Calculated properties

the reaction Ni(CH3NC(CH3)NCH2)(Me-amd)* → Ni(Me-amd)* + CH3NC(CH3)NCH2* on Ni/Si-terminated NiSi(010) (axes b < a < c), Me-amd: N,N'-dimethylacetamidinate / harmonic transition-state theory on optB88-vdW//rev-vdW-DF2 (remark: the same calculation in rev-vdW-DF2 missed its lab check on barriers; the surface itself rearranges; the path may rise further; only an estimate, as no saddle converged) / log10 k_fwd (s⁻¹) at 200 °C: 11.4 / log10 k_fwd (s⁻¹) at 300 °C: 11.5 / log10 k_fwd (s⁻¹) at 400 °C: 11.5 / common logarithm of the rate constant of the back reaction in s⁻¹ per site, at 300 °C and unit coverages: 2.1